Calculated properties

compound & space group & method & total magnetic moment per atom [μB/atom] \\
\hline
LiCrV2O7 & C2 & r2SCAN+U & 0.27 \\
TlMnIn2O6 & P1 & r2SCAN+U & 0.00 \\
NpBe2Si2 & P4/nmm & r²SCAN & 0.80 \\
WSe6ICl6 & P-1 & r2SCAN+U+rVV10 & 0.07 \\
Sr(VO)2(AsO4)2 & P2_12_12_1 & r2SCAN+U & 0.00 \\
AgHgPuO5 & C2/c & r²SCAN & 0.00 \\
KLiPuCl5 & C2/c & r2SCAN+U & 0.62 \\
Rb2CuCl2F2 & I4/mmm & r2SCAN+U & 0.00 \\
Mn6Ni16P7 & Fm-3m & r²SCAN & 0.00 \\
MgIr2O6 & P321 & r²SCAN & 0.00 \\
ZrCo4As2 & P42/mnm & r²SCAN & 0.00 \\
Na3LiPu2O6 & C2/m & r2SCAN+U & 0.00 \\
Sc5As3 & Pnma & r²SCAN & 0.00 \\
BaLaIrO6 & P312 & r²SCAN & 0.22 \\
NaCa2PuTe4 & P2/m & r2SCAN+rVV10 & 0.00 \\
Ag2Cu(SeO3)2 & C2/m & r2SCAN+rVV10 & 0.00 \\